At the PBEsol level, strontium digallide (P6/mmm, hexagonal) shows a density of states within about 0.2 eV of the Fermi energy of 0.453 states/eV per atom, a mean Fermi speed of 5.285 10⁵ m/s, an arithmetic mean of the Voigt and Reuss shear moduli of 34.31 GPa, a Young's modulus (Voigt–Reuss–Hill average) of 82.74 GPa, a stiffness matrix element C11 of 113.7 GPa and a stiffness matrix element C12 of 27.78 GPa.

According to PBEsol, La2AlAs3 (P-6m2, hexagonal) (at 2 GPa) has a density of states within about 0.2 eV of the Fermi energy of 0.525 states/eV per atom.

At the WC level, WCrSi4 (Cmmm) (+1.6% biaxial strain in the (001) plane) shows a density of states within about 0.2 eV of the Fermi energy of 0.115 states/eV per atom.

According to PBE, a two-dimensional structure of NbW2S6 (+1% biaxial strain in its plane) has a density of states within about 0.2 eV of the Fermi energy of 0.316 states/eV per atom.